{"compound": "GaAs (gallium arsenide)", "space_group": "F-43m", "system": "Zn_Ga at the Ga core of the 90° Shockley partial dislocation, Burgers vector 1/6⟨112⟩, line along ⟨110⟩, glide plane (111), core structure: glide set, with the double-period reconstruction, one defect per 16.0 Å of line", "method": "DFT (r2SCAN)", "Zn nearest-neighbour distance at the dislocation core (q = +1) [angstrom]": 2.36, "Löwdin atomic charge of Zn at the dislocation core (defect charge state +1) [e]": 1.20, "separation between the most favourable binding site and the centre of the dislocation core in charge state +1 [angstrom]": 3.4, "excess Voronoi volume of its most stable site in the clean dislocation core, for charge state +1 [%]": 3.8}